Relaxed structures from a DFT study of O on S's site at the Zn core of the 30° Shockley partial in ZnS (F-43m)

They can include metastable forms and reference structures, such as a clean host or a free molecule. Learned potentials proposed many of the starting structures, and made any amorphous part.

The defect in the dipole's cell (OS287Zn288, charge +2), relaxed in r2SCAN:
576
Lattice="20.4859 -18.6917 0.9476 19.2474 18.6917 -1.1336 0 0 15.2456" pbc="T T T"
Zn 12.668 9.691 -0.465
Zn 25.901 9.746 -0.535
S 12.691 12.047 -0.464
S 25.895 12.063 -0.495
S 21.554 5.831 -0.366
Zn 17.114 6.583 -0.367
Zn 23.735 6.631 -0.426
S 17.099 8.921 -0.402
S 23.713 8.953 -0.447
Zn 19.302 9.707 -0.398
S 19.315 12.042 -0.38
Zn 14.912 12.804 -0.392
Zn 21.516 12.837 -0.409
Zn 21.626 3.506 -0.278
Zn 28.253 3.591 -0.334
S 21.557 15.171 -0.344
Zn 17.179 15.936 -0.306
S 24.048 -0.391 -0.068
Zn 19.624 0.389 -0.073
Zn 26.181 0.444 -0.088
S 11.013 -0.564 0.013
S 17.451 -0.401 -0.033
Zn 13.098 0.378 -0.04
S 22.019 -3.496 0.098
Zn 17.582 -2.73 0.117
Zn 24.214 -2.729 0.117
S 15.401 -3.521 0.214
S 28.742 -3.422 0.214
Zn 15.453 -5.849 0.272
Zn 28.736 -5.809 0.305
S 13.27 -6.654 0.409
Zn 11.04 -2.83 0.379
Zn 8.847 -5.868 0.544
Zn 30.956 -2.706 0.54
S 8.841 -3.551 0.611
S 35.442 -3.541 0.624
Zn 4.51 -2.72 0.737
Zn 9.032 0.396 0.743
S 37.772 -0.413 0.753
S 31.088 -0.292 0.812
Zn 35.6 0.383 0.8
S 4.607 -0.382 0.86
Zn 2.428 0.409 0.914
S 35.725 2.711 0.985
S 9.313 2.699 1.143
Zn 4.816 3.527 1.076
Zn 31.204 3.542 1.133
S 31.397 5.843 1.182
Zn 7.104 6.626 1.221
Zn 29.257 0.965 1.315
O 29.247 2.892 1.319
Zn 27.027 6.687 1.348
Zn 11.571 3.4 1.424
S 11.557 5.766 1.399
S 13.774 8.908 1.448
S 27.015 8.989 1.364
Zn 24.809 12.854 1.424
S 18.237 5.817 1.547
S 24.857 5.859 1.474
Zn 13.768 6.556 1.488
Zn 20.431 6.605 1.537
S 20.411 8.936 1.507
Zn 15.985 9.685 1.501
Zn 22.605 9.731 1.464
S 16.008 12.029 1.514
S 22.612 12.061 1.49
Zn 18.217 12.814 1.53
S 16.111 2.702 1.604
S 22.747 2.721 1.636
Zn 18.308 3.484 1.633
Zn 24.898 3.541 1.563
S 18.263 15.154 1.593
Zn 20.471 15.956 1.571
S 20.748 -0.4 1.838
S 27.421 -0.273 1.834
Zn 16.308 0.379 1.85
Zn 22.912 0.399 1.817
S 14.123 -0.412 1.933
S 23.081 -15.948 2.016
S 18.7 -3.513 2.023
S 25.393 -3.442 2.039
Zn 20.886 -2.732 1.993
Zn 18.69 -15.177 2.056
S 18.756 -12.846 2.129
S 25.37 -12.825 2.103
Zn 20.963 -12.052 2.095
S 20.989 -9.715 2.121
Zn 23.194 -8.931 2.119
S 23.2 -6.584 2.091
Zn 18.754 -5.846 2.101
Zn 25.404 -5.806 2.124
Zn 14.28 -2.739 2.108
Zn 27.604 -2.677 2.086
Zn 14.372 -12.088 2.215
S 27.619 -9.715 2.177
Zn 16.577 -8.963 2.176
S 16.561 -6.634 2.168
S 29.85 -6.596 2.224
S 14.381 -9.767 2.262
Zn 29.836 -8.964 2.272
Zn 12.149 -5.861 2.309
S 12.104 -3.534 2.318
Zn 9.971 -8.942 2.391
S 9.952 -6.628 2.44
Zn 32.072 -5.856 2.376
S 32.101 -3.487 2.428
Zn 34.349 -2.763 2.529
Zn 7.801 -2.729 2.544
S 5.596 -3.507 2.627
S 7.937 -0.389 2.655
S 34.466 -0.415 2.692
Zn 32.33 0.424 2.733
Zn 38.876 0.391 2.667
S 1.322 -0.396 2.805
Zn 5.747 0.411 2.752
Zn 34.627 3.514 2.878
S 5.935 2.743 2.975
S 32.385 2.738 2.966
Zn 8.175 3.493 3.037
Zn 28.255 3.56 3.013
S 8.214 5.838 3.129
Zn 30.344 6.675 3.098
S 28.166 5.858 3.198
S 10.454 8.928 3.243
Zn 10.443 6.567 3.286
Zn 12.668 9.693 3.343
Zn 25.9 9.744 3.282
S 12.688 12.05 3.339
S 25.893 12.061 3.321
S 12.741 2.653 3.39
S 26.087 2.764 3.426
S 14.901 5.795 3.407
S 21.554 5.832 3.445
Zn 17.108 6.578 3.446
Zn 23.734 6.632 3.38
S 17.097 8.917 3.41
S 23.711 8.953 3.365
Zn 19.299 9.705 3.414
S 19.314 12.041 3.432
Zn 14.909 12.803 3.418
Zn 21.515 12.837 3.403
Zn 14.953 3.455 3.487
Zn 21.624 3.507 3.533
S 21.557 15.171 3.466
Zn 17.177 15.937 3.505
S 19.446 2.713 3.552
S 17.455 -0.406 3.748
S 24.04 -0.389 3.737
Zn 19.626 0.388 3.723
Zn 26.164 0.463 3.691
Zn 13.019 0.361 3.845
Zn 21.983 -15.167 3.925
S 22.02 -3.496 3.909
Zn 17.579 -2.734 3.918
Zn 24.214 -2.728 3.926
S 19.77 -15.967 3.953
S 22.056 -12.831 3.996
Zn 17.665 -12.064 4.04
Zn 24.267 -12.048 4.006
S 24.301 -9.704 4.027
Zn 19.88 -8.948 4.028
S 19.868 -6.612 4.009
S 26.526 -6.578 4.039
Zn 22.066 -5.836 3.991
S 15.399 -3.527 4.004
S 28.757 -3.429 4.027
S 15.457 -12.859 4.11
S 17.678 -9.734 4.076
Zn 26.512 -8.935 4.074
Zn 15.454 -5.853 4.073
Zn 28.738 -5.815 4.112
Zn 13.289 -8.973 4.169
S 13.269 -6.659 4.184
S 11.079 -9.715 4.282
Zn 11.031 -2.833 4.282
Zn 8.845 -5.873 4.363
S 8.833 -3.557 4.44
S 35.44 -3.541 4.431
Zn 30.998 -2.776 4.354
Zn 4.51 -2.717 4.545
S 11.024 -0.554 4.579
S 4.614 -0.379 4.641
S 31.195 -0.41 4.632
S 37.77 -0.412 4.565
Zn 8.945 0.415 4.628
Zn 35.596 0.381 4.61
Zn 2.433 0.408 4.709
S 35.706 2.712 4.773
Zn 4.819 3.525 4.879
Zn 31.454 3.595 4.931
S 9.291 2.715 4.961
S 31.441 5.894 4.991
Zn 7.105 6.618 5.03
Zn 29.261 0.609 5.108
S 29.244 2.855 5.056
Zn 27.043 6.631 5.128
Zn 11.559 3.398 5.243
S 11.554 5.765 5.211
S 27.019 8.948 5.162
Zn 24.803 12.848 5.238
Zn 24.931 3.536 5.334
S 24.862 5.849 5.276
Zn 13.766 6.555 5.299
S 13.773 8.908 5.257
S 20.411 8.936 5.32
Zn 15.984 9.684 5.312
Zn 22.605 9.727 5.278
S 16.007 12.029 5.324
S 22.608 12.056 5.303
Zn 18.216 12.815 5.341
S 16.123 2.705 5.414
S 22.765 2.721 5.436
Zn 18.316 3.491 5.444
S 18.241 5.821 5.359
Zn 20.436 6.605 5.35
S 18.265 15.155 5.404
Zn 20.475 15.958 5.382
S 20.736 -0.396 5.648
S 27.326 -0.385 5.632
Zn 22.905 0.399 5.625
S 14.235 -0.429 5.726
Zn 16.38 0.385 5.652
S 23.082 -15.949 5.823
S 18.692 -3.505 5.833
S 25.361 -3.485 5.85
Zn 20.882 -2.728 5.802
Zn 18.677 -15.181 5.859
S 18.752 -12.85 5.936
S 25.37 -12.828 5.909
Zn 20.959 -12.059 5.905
S 20.984 -9.722 5.931
Zn 23.189 -8.944 5.931
S 23.188 -6.601 5.902
Zn 18.753 -5.838 5.912
Zn 25.391 -5.837 5.936
Zn 14.303 -2.755 5.919
Zn 27.57 -2.747 5.897
Zn 14.402 -12.042 6.029
S 27.617 -9.721 5.987
Zn 16.586 -8.945 5.987
S 16.558 -6.618 5.98
S 29.849 -6.604 6.035
S 14.387 -9.728 6.074
Zn 29.834 -8.971 6.083
Zn 12.172 -5.945 6.116
S 12.168 -3.647 6.124
Zn 9.965 -8.961 6.203
Zn 32.076 -5.884 6.196
S 9.953 -6.65 6.25
S 32.117 -3.525 6.261
Zn 34.355 -2.773 6.345
S 5.576 -3.517 6.44
Zn 7.77 -2.72 6.358
S 7.811 -0.387 6.489
S 34.489 -0.426 6.511
Zn 38.886 0.389 6.477
S 1.337 -0.393 6.614
Zn 5.663 0.425 6.576
Zn 32.358 0.423 6.555
Zn 34.686 3.519 6.708
S 32.47 2.734 6.815
S 5.917 2.751 6.791
Zn 8.163 3.492 6.859
S 8.209 5.836 6.945
Zn 30.353 6.67 6.913
Zn 28.133 3.613 7.022
S 28.153 5.903 7.043
Zn 10.44 6.563 7.099
S 10.452 8.924 7.055
Zn 25.911 9.729 7.082
S 25.898 12.05 7.126
S 12.765 2.672 7.195
S 14.908 5.807 7.218
Zn 23.745 6.623 7.192
S 17.098 8.921 7.222
S 23.718 8.945 7.174
Zn 12.668 9.683 7.158
Zn 19.301 9.706 7.227
S 12.691 12.036 7.16
S 19.313 12.042 7.244
Zn 14.91 12.798 7.231
Zn 21.514 12.835 7.216
S 26.019 2.738 7.264
Zn 14.97 3.47 7.294
Zn 21.636 3.502 7.338
S 21.561 5.828 7.255
Zn 17.114 6.583 7.259
S 21.555 15.17 7.28
Zn 17.18 15.935 7.318
S 19.453 2.714 7.362
S 24.028 -0.403 7.546
Zn 19.624 0.389 7.548
Zn 26.159 0.434 7.511
S 11.013 -0.565 7.635
S 17.45 -0.4 7.588
Zn 13.098 0.377 7.583
Zn 21.982 -15.171 7.732
S 22.01 -3.503 7.718
Zn 17.582 -2.729 7.737
Zn 24.204 -2.74 7.737
S 19.767 -15.967 7.757
S 22.056 -12.835 7.806
Zn 24.268 -12.055 7.817
S 24.3 -9.711 7.839
Zn 19.883 -8.947 7.839
S 19.866 -6.613 7.817
Zn 22.063 -5.841 7.802
S 15.4 -3.52 7.835
S 28.753 -3.444 7.839
S 15.475 -12.852 7.92
Zn 17.678 -12.059 7.852
S 17.683 -9.73 7.885
Zn 26.511 -8.944 7.886
S 26.524 -6.588 7.851
Zn 15.453 -5.847 7.893
Zn 28.737 -5.827 7.925
Zn 13.29 -8.966 7.997
S 13.269 -6.652 8.031
Zn 11.04 -2.832 8.001
S 11.081 -9.715 8.096
Zn 8.847 -5.871 8.167
S 8.841 -3.554 8.233
S 35.444 -3.547 8.249
Zn 30.993 -2.779 8.163
Zn 4.508 -2.721 8.363
S 31.184 -0.404 8.436
S 37.781 -0.415 8.377
Zn 9.032 0.395 8.366
Zn 35.611 0.381 8.426
S 4.605 -0.383 8.483
Zn 2.426 0.408 8.537
S 35.738 2.711 8.606
Zn 4.811 3.525 8.699
Zn 31.459 3.597 8.742
S 9.312 2.697 8.766
S 31.447 5.893 8.805
Zn 7.101 6.621 8.844
Zn 29.258 0.624 8.939
S 29.245 2.87 8.962
Zn 11.57 3.399 9.047
S 11.556 5.765 9.023
Zn 27.037 6.662 8.969
S 27.021 8.972 8.984
Zn 24.813 12.845 9.046
S 24.864 5.848 9.097
Zn 13.767 6.555 9.113
S 13.772 8.906 9.074
S 20.415 8.932 9.13
Zn 15.983 9.684 9.125
Zn 22.611 9.724 9.087
S 16.005 12.028 9.139
S 22.615 12.055 9.112
S 16.118 2.703 9.228
Zn 24.908 3.534 9.177
S 18.243 5.816 9.171
Zn 20.44 6.6 9.161
Zn 18.214 12.814 9.154
S 18.261 15.153 9.219
Zn 20.469 15.955 9.195
S 22.752 2.716 9.259
Zn 18.319 3.483 9.258
S 27.325 -0.387 9.447
Zn 22.908 0.393 9.438
S 20.743 -0.402 9.46
Zn 16.31 0.38 9.473
S 23.075 -15.949 9.638
S 18.697 -3.511 9.645
Zn 20.883 -2.733 9.615
S 14.124 -0.411 9.556
Zn 18.7 -15.178 9.678
S 25.367 -12.828 9.725
Zn 20.965 -12.056 9.718
S 20.986 -9.72 9.744
Zn 23.19 -8.944 9.742
S 23.186 -6.601 9.714
Zn 18.756 -5.842 9.723
Zn 25.39 -5.84 9.746
S 25.358 -3.487 9.66
Zn 27.567 -2.753 9.706
Zn 14.281 -2.738 9.731
S 18.759 -12.847 9.751
Zn 14.411 -12.051 9.839
S 27.616 -9.721 9.8
Zn 16.592 -8.949 9.798
S 16.564 -6.624 9.791
S 29.849 -6.607 9.849
S 14.397 -9.74 9.885
Zn 29.834 -8.973 9.896
Zn 12.149 -5.86 9.931
S 12.104 -3.534 9.941
Zn 9.973 -8.946 10.014
Zn 32.075 -5.882 10.009
S 9.953 -6.631 10.062
S 32.114 -3.521 10.072
S 5.597 -3.514 10.249
Zn 34.354 -2.772 10.157
Zn 7.801 -2.731 10.167
S 7.936 -0.391 10.278
S 34.487 -0.424 10.321
Zn 38.877 0.391 10.294
S 1.323 -0.396 10.43
Zn 5.747 0.41 10.374
Zn 32.356 0.425 10.363
Zn 34.689 3.519 10.527
S 5.934 2.742 10.597
S 32.473 2.736 10.633
Zn 8.174 3.493 10.659
Zn 30.354 6.671 10.726
S 8.212 5.837 10.752
Zn 28.138 3.619 10.927
S 28.152 5.907 10.875
Zn 10.442 6.566 10.91
S 10.453 8.927 10.869
Zn 25.909 9.731 10.906
S 25.896 12.051 10.943
S 12.742 2.653 11.012
S 14.902 5.795 11.03
Zn 23.747 6.621 11.011
S 17.098 8.916 11.032
S 23.718 8.944 10.989
Zn 12.667 9.691 10.972
Zn 19.301 9.703 11.035
S 12.687 12.046 10.978
Zn 14.908 12.802 11.045
Zn 21.516 12.835 11.023
S 26.022 2.738 11.098
Zn 14.955 3.455 11.108
S 21.563 5.827 11.071
Zn 17.109 6.577 11.067
S 19.315 12.04 11.054
S 21.558 15.17 11.088
Zn 17.176 15.937 11.132
S 19.46 2.714 11.179
Zn 21.644 3.501 11.167
Zn 19.63 0.388 11.349
Zn 26.158 0.432 11.328
S 17.458 -0.404 11.372
S 24.026 -0.404 11.361
S 22.008 -3.503 11.533
Zn 17.58 -2.732 11.543
Zn 24.202 -2.741 11.547
Zn 13.02 0.361 11.468
S 19.768 -15.966 11.583
Zn 21.982 -15.169 11.55
S 22.056 -12.833 11.621
Zn 24.267 -12.051 11.631
S 19.865 -6.613 11.632
Zn 22.063 -5.841 11.615
S 15.4 -3.524 11.628
S 28.751 -3.442 11.649
S 15.477 -12.851 11.736
Zn 17.68 -12.058 11.666
S 17.684 -9.73 11.7
S 24.3 -9.708 11.651
Zn 19.884 -8.947 11.653
Zn 26.512 -8.942 11.699
S 26.524 -6.586 11.663
Zn 15.455 -5.85 11.697
Zn 28.736 -5.824 11.737
Zn 13.291 -8.967 11.793
S 13.27 -6.654 11.809
S 11.081 -9.715 11.906
Zn 11.031 -2.833 11.905
Zn 8.845 -5.875 11.986
Zn 30.991 -2.772 11.973
S 8.834 -3.558 12.062
S 35.439 -3.543 12.064
Zn 4.51 -2.718 12.165
S 11.025 -0.554 12.201
S 31.183 -0.4 12.245
S 37.771 -0.412 12.193
Zn 35.599 0.383 12.243
S 4.614 -0.38 12.263
Zn 2.434 0.408 12.333
Zn 8.946 0.414 12.25
S 35.718 2.712 12.437
Zn 4.82 3.526 12.503
S 9.291 2.715 12.583
Zn 31.462 3.593 12.559
S 31.444 5.894 12.618
Zn 7.106 6.62 12.655
Zn 29.261 0.619 12.77
S 11.554 5.765 12.834
Zn 27.041 6.643 12.806
S 27.018 8.957 12.806
S 29.255 2.864 12.864
Zn 11.559 3.399 12.865
S 24.865 5.845 12.92
Zn 13.766 6.555 12.922
S 13.774 8.907 12.883
S 20.412 8.935 12.94
Zn 15.985 9.684 12.934
Zn 22.606 9.727 12.897
S 16.009 12.029 12.949
S 22.609 12.055 12.923
Zn 24.804 12.848 12.856
S 16.125 2.705 13.036
Zn 24.948 3.532 13.026
S 18.242 5.821 12.98
Zn 20.437 6.605 12.97
Zn 18.218 12.815 12.963
S 18.267 15.155 13.028
Zn 20.476 15.958 13.004
S 22.779 2.721 13.087
Zn 18.318 3.491 13.065
S 14.236 -0.428 13.349
S 20.74 -0.395 13.276
S 27.32 -0.385 13.26
Zn 16.381 0.386 13.276
Zn 22.911 0.397 13.256
S 23.083 -15.949 13.448
Zn 20.883 -2.727 13.429
Zn 18.685 -15.18 13.499
S 25.371 -12.827 13.534
Zn 20.962 -12.058 13.531
S 23.187 -6.601 13.526
Zn 18.754 -5.837 13.536
S 18.693 -3.504 13.458
S 25.355 -3.486 13.471
Zn 14.304 -2.754 13.543
Zn 27.561 -2.745 13.512
S 18.756 -12.849 13.566
Zn 14.405 -12.041 13.649
S 20.985 -9.721 13.557
S 27.618 -9.719 13.613
Zn 16.587 -8.944 13.61
Zn 23.19 -8.943 13.555
S 16.559 -6.617 13.604
Zn 25.39 -5.837 13.557
S 14.389 -9.727 13.696
Zn 29.834 -8.966 13.708
S 29.848 -6.597 13.663
Zn 12.173 -5.943 13.74
S 12.169 -3.646 13.748
Zn 9.966 -8.958 13.825
Zn 32.07 -5.862 13.826
S 9.954 -6.647 13.874
S 32.099 -3.495 13.898
Zn 34.344 -2.765 13.97
Zn 7.771 -2.72 13.98
S 5.577 -3.517 14.061
S 7.812 -0.387 14.111
S 34.467 -0.416 14.136
Zn 38.888 0.389 14.103
S 1.338 -0.393 14.238
Zn 5.665 0.426 14.198
Zn 32.34 0.444 14.184
S 5.919 2.752 14.414
Zn 34.642 3.518 14.354
S 32.412 2.748 14.486
Zn 8.165 3.494 14.481
Zn 30.348 6.679 14.538
S 8.211 5.838 14.569
S 28.165 5.88 14.711
Zn 10.441 6.567 14.722
S 10.454 8.929 14.679
S 12.764 2.672 14.816
S 14.908 5.806 14.84
Zn 14.969 3.47 14.915
S 19.447 2.714 14.987
S 26.095 2.752 14.95
S 19.775 -15.967 15.392
Zn 21.988 -15.169 15.359
S 22.059 -12.832 15.432
Zn 24.27 -12.05 15.442
S 19.869 -6.611 15.441
Zn 22.066 -5.835 15.426
S 15.463 -12.854 15.545
Zn 17.67 -12.061 15.478
S 17.68 -9.732 15.509
S 24.302 -9.705 15.463
Zn 19.881 -8.946 15.463
Zn 26.512 -8.934 15.51
S 26.525 -6.576 15.475
Zn 13.291 -8.968 15.62
S 11.081 -9.712 15.72
